DFT results

## Mg$_{2}$GeS$_{4}$ [I$\bar{4}$2m]
r²SCAN results
one-dimensional rms displacement of Mg atoms at 298 K: 0.124 Å
one-dimensional rms displacement of Ge atoms at 298 K: 0.106 Å
one-dimensional rms displacement of S atoms at 298 K: 0.120 Å

## RuCa$_{3}$LiO$_{6}$ [R$\bar{3}$c]
r²SCAN results
one-dimensional rms displacement of Li atoms at 0 K: 0.097 Å
one-dimensional rms displacement of Ca atoms at 0 K: 0.047 Å
one-dimensional rms displacement of Ru atoms at 0 K: 0.031 Å
one-dimensional rms displacement of O atoms at 0 K: 0.059 Å

## PtCaSr$_{3}$O$_{6}$ [R$\bar{3}$c], T = 300 K
r²SCAN results
κ$_{L}$,a: 4.9 W m⁻¹ K⁻¹
phonon thermal conductivity along b: 4.9 W m⁻¹ K⁻¹
lattice part of the thermal conductivity along c: 7.0 W m⁻¹ K⁻¹

## MnRh2O4 [Fd-3m], at 300 K
r2SCAN+U results
cubic anharmonic force as a percentage of the harmonic force at classical thermal displacements: 15
four-phonon share of heat-carrying phonon scattering in per cent: 6
wave-like tunneling share of κ$_{L}$ in percent: 1

## AlInSr$_{2}$S$_{5}$ [Cmc2$_{1}$], p-type conduction
r2SCAN + SOC results
Seebeck coefficient at 300 K and a carrier concentration of 1e+18 cm⁻³: 616 μV K⁻¹
Seebeck coefficient at 300 K and a carrier concentration of 1e+19 cm⁻³: 419 μV K⁻¹
Seebeck coefficient at 300 K and a carrier concentration of 1e+20 cm⁻³: 236 μV K⁻¹
Seebeck coefficient at 300 K and a carrier concentration of 1e+21 cm⁻³: 110 μV K⁻¹

## CsGeTaS$_{5}$ [P$\bar{1}$], p-type conduction
HSE06 + SOC results
Seebeck coefficient at 600 K and a carrier concentration of 1e+18 cm⁻³: 702 μV K⁻¹
Seebeck coefficient at 600 K and a carrier concentration of 1e+19 cm⁻³: 504 μV K⁻¹
Seebeck coefficient at 600 K and a carrier concentration of 1e+20 cm⁻³: 308 μV K⁻¹
Seebeck coefficient at 600 K and a carrier concentration of 1e+21 cm⁻³: 132 μV K⁻¹

## Ba2MgSbAs [Cmc21], holes
r2SCAN + SOC results
remark: The undoped crystal's own electrons and holes change the coefficient by 10 μV/K or more up to 10¹⁸ per cm³ at 900 K, and the second set's often at heavier doping and lower temperature too. Those values hang on the gap, and on giving electrons and holes the same relaxation time. r2SCAN usually makes a gap too narrow. HSE06 gives these bands a gap of 1.24 eV
Seebeck coefficient at 600 K and a carrier concentration of 1e+18 cm⁻³: 564 μV K⁻¹
Seebeck coefficient at 600 K and a carrier concentration of 1e+19 cm⁻³: 369 μV K⁻¹
Seebeck coefficient at 600 K and a carrier concentration of 1e+20 cm⁻³: 194 μV K⁻¹
Seebeck coefficient at 600 K and a carrier concentration of 1e+21 cm⁻³: 65 μV K⁻¹

## As$_{2}$Te$_{5}$ [C2/m]
r2SCAN+rVV10 results
average vibrational frequency of the arsenic atoms: 136 cm^-1
average vibrational frequency of the tellurium atoms: 89 cm^-1